Simulation summary

compound  symmetry  functional  electron effective mass [m_0]
monoclinic LuAlBr₄Cl₂  C2, #5  GAM  0.61
tetragonal Sc₂GaAlN₄  P4/mmm, #123  r2SCAN  0.31